crystal, symmetry, case, method, remark, result
Ag4 Au1(1 1 0) surface, I4/mmm, d_slab = 4.1 Å, r2SCAN+SOC, -, work function Φ 4.60 eV
F6 Fe1 Y1, Fm3̄m, -, DFT (LDA), doubtful, hole effective mass (harmonic mean over directions) 1.419 mₑ
InAlAsSb, P3m1, "neutral Al-on-As antisite, 36-atom cell, from the pure elements", DFT-r2SCAN, -, formation energy E_f 2.83 eV
corundum-type Ti₂O₃, -, -, MVS, -, density of states N(E) averaged over approximately E_F ± 0.4 eV 0.553 states/eV per atom
N3 Ti1 V1 Zr1, P3m1, "Ta atom occupying a Zr lattice site, 1 of 4 replaced", DFT-r2SCAN, "doubtful: the cells may differ in a second way, such as a distortion that only some of them made, so their differences needn't come from the stated change", lattice parameter along the a axis 3.062 Å; cell parameter along the c axis 7.404 Å; mean dopant-site bond length (CN = 6) 2.217 Å; relative change in volume per atom -0.572 %
Ba1 Ca2 Fe2 O9 Ru1, P3m1, -, DFT-PBEsol, -, calculated E_gap 0.00 eV
Hf3N, P6322, -, DFT (LDA), doubtful: it includes the strain energy of another functional's geometry, formation enthalpy -1.14 eV/atom
Li2 O3 Re1, R3̄c, "neutral Li-on-Re antisite, 48-atom supercell", DFT-r2SCAN, -, mean outward relaxation of the nearest neighbours around the defect 0.135 Å; maximum change in position of a host atom 0.171 Å
Ge1 Hg1 Rb2 Se4(1 0 0) surface, I4̄, d_slab = 11.6 Å, DFT (LDA), doubtful: it includes the strain energy of another functional's geometry, surface energy per unit area 0.25 J/m²
Te4 Ti5(1 1 0) surface, I4/m, d_slab = 7.1 Å, DFT-r2SCAN, -, work function Φ 3.87 eV
Al4 Ir2 Mn1, R3̄m, -, DFT-PBEsol, -, compression modulus 170 GPa
Ag5Cu3, R3m, "(11-20) surface, 5.6 Å film", DFT-r2SCAN, -, nearest-neighbor distance averaged over all atoms 2.586 Å; separation of the film's two opposite outermost atomic planes 4.351 Å; minimum atomic pair distance r_min 2.402 Å
Ag2 Au6 Mn1(0 0 1) surface, C2/m, d_slab = 16.4 Å, DFT-PBEsol, -, net spin moment 0.48 Bohr magnetons per atom
Ni1 V1, Pnma, -, DFT-PBEsol, -, density of states N(E) averaged over approximately E_F ± 0.4 eV 1.034 states/eV per atom
Ba2 O3 Zn1, C2/c, -, r2SCAN+D3(BJ), doubtful: it includes the strain energy of another functional's geometry, formation enthalpy -2.51 eV/atom
As1 Au1 Te1(1 0 0) surface, C2/m, d_slab = 5.9 Å, DFT-PBEsol, -, calculated E_gap 0.00 eV